Computed values

## YLuO₃ (#8), zirconium-on-lutetium substitution (ZrLu) (site 2 of 3), 1/6 substitution
DD-r2SCANH results
calculated widest gap near the Fermi level: 4.391 eV
calculated gap between filled and empty levels: 2.200 eV
net spin moment of the cell: 1 μB
largest spin moment on one atom: 0.431 μB

## BaMgSiS₄ (#11)
PBEsol+D3(BJ) results
calculated widest gap near the Fermi level: 2.417 eV
calculated gap between filled and empty levels: 2.417 eV